compound & space group & system & method & remark & result \\
\hline
polar orthorhombic HfO2 & Pca2_1 & F_{O}, charge 0, spin 1/2, on the O site with 3 Hf at a mean 2.10 Å, about C1 symmetry, nucleus: Hf with 7 O at 2.06 to 2.22 Å, 3.38 Å from the atom with the most spin & HSE06 & this charge is never the stable one; the electron may be partly the host's own & ∫(ρ↑ − ρ↓) dV over the atom's Voronoi cell 0.020 electrons; atomic s spin population ρ_s (PAW sphere) 0.001 electrons; p-orbital spin population in the atom's PAW sphere 0.001 electrons; d-projected spin magnetization within the atom's PAW sphere 0.019 electrons \\
the aqueous cleavage of the Si-N bond of Si(NH2)2F-NHSiH3 (a cluster model of silicon nitride) by water (helped by H2SO4) & - & 3 further explicit waters, etchant at 1 mol/L, its parts already together, associative path & ωB97M-V/SMD//B3LYP-D4 & this method missed its lab check & G(INT4, adduct) − G(separated reactants) at 25 °C -64.6 kJ/mol; free energy of TS5 (2 H transfers) relative to isolated reactants at 25 °C -53.8 kJ/mol; free-energy difference at 25 °C (fifth intermediate, an adduct, minus separated reactants) -116.2 kJ/mol; free energy of the sixth transition state (Si-O bond breaking) relative to the isolated reactants at 25 °C -42.3 kJ/mol; G(Int6, adduct) − G(separated reactants) at 25 °C -52.7 kJ/mol; Gibbs energy of the seventh transition state relative to the separated reactants (Si-O forms, 25 °C) -39.8 kJ/mol \\
polar orthorhombic (Pca21) HfO2 with Si on 3.12% of the cation sites and Ti on 3.12% of the cation sites & - & stress-free, one quasi-random Hf30SiTiO64 cell & r²SCAN+rVV10 & - & mean Born charge of silicon 4.34 e; mean Born charge of hafnium 5.21 e; mean Born charge of titanium 5.30 e; mean Born charge of oxygen -2.59 e \\
cubic Ir & Fm-3m & In_{Ir} & PBEsol + defect scattering theory & - & Δρ_0/c in the dilute limit 4.06 μΩ cm per at.% \\
c-CH2CH2CH2CHCH on Al3Sc(111) with mixed Al/Sc termination & - & - & detailed balance with unit sticking on rev-vdW-DF2 & this method missed its lab check on binding energies & log10 k_des(200 °C) in s⁻¹ 9.1; log10 k_des(300 °C) in s⁻¹ 10.6; log10 k_des(400 °C) in s⁻¹ 11.6 \\
gas-phase dissociation GaMeF → GaMe + F & - & - & r²SCAN-D4//ωB97X-D3(BJ) & not checked against measurements & BDE(0 K) 4.25 eV \\
bare (0001) face of cobalt & - & reaction TiCl4 → TiCl3* + Cl*, 10 Pa gas pressure, 0.84 nm² cell & transition-state theory on rev-vdW-DF2//r²SCAN+rVV10 & this method missed its lab check on sticking probabilities & k_B T² d ln k/dT for the reaction from the adsorbed state at 250 °C 0.23 eV; common logarithm of the forward reaction rate coefficient (per second, from the adsorbed state) at 250 °C 10.7; log k_b (base 10, backward reaction, s⁻¹) at 250 °C 10.3; log₁₀ of the forward reaction rate per surface site (s⁻¹) at 250 °C, back reaction ignored 4.2 \\
one W atom on free-standing monolayer 1H-MoS2 with two neighbouring S vacancies in the upper face & - & - & r²SCAN+rVV10 & this method missed its lab check; a lower state that displaces an atom of the sheet isn't counted & E_ads at the most favorable site, referenced to the isolated atom, positive for binding 5.67 eV; energy change on moving one W atom from the bulk to its most stable site 2.69 eV; energy of the lowest-energy site referenced to the adatom on the pristine sheet -3.74 eV \\
Cu(CH3) adsorbed on θ-CuAl2(001) with Al termination & - & - & optB88-vdW//rev-vdW-DF2 & the same calculation in rev-vdW-DF2 missed its lab check & ΔE_f (vs. Cu(s), CH4(g), H2(g)) 0.70 eV \\
CF2 on a (2×1)-O overlayer at threefold hollows on W(110), θ_O = 1/2 ML & - & molecular adsorption, coverage 0.88 nm⁻² & rev-vdW-DF2 & at best metastable, as a reacted form is lower in r2SCAN+rVV10 & shortest adsorbate–surface C–W distance 2.11 Å \\
Lu5In3 & P63/mcm & r2SCAN structure & HSE06 + Boltzmann transport with a constant mean free path & the same calculation in r2SCAN missed its lab check; a lower, magnetic state may exist; a component's sign depends on the scattering that is assumed & initial slope dρ_H/dB of the ordinary Hall resistivity for B ∥ a at 295 K (negative if electron-like) 4.99 ×10⁻¹⁰ m³/C; low-field ordinary R_H (295 K, H ∥ c) -1.69 ×10⁻¹⁰ m³/C; direction-averaged ordinary low-field Hall coefficient R_H at 295 K (negative for electrons) 2.76 ×10⁻¹⁰ m³/C \\
polar dissociation of an isolated GeF2(OH)2 molecule to GeF2(OH)⁺ and OH⁻ by electron impact & - & - & ωB97M-V//ωB97X-D3(BJ) & not checked against measurements & thermodynamic threshold (T = 0 K) 11.90 eV \\